Simulation summary

Formula  Space group  Case  Functional  Remark  ω_max(Γ) [cm^-1]
Co3 Rh1 Zn4  No. 123  in the unit cell of RhPt3Zn4  PBEsol  without LO-TO splitting  202